crystal; symmetry; theory; net magnetic moment [μB/atom]
Hf2Ni2Al; P4/mbm; DFT (r2SCAN); 0.00
La(OH)₃·H₂O; Pmn2₁; r²SCAN+D4; 0.00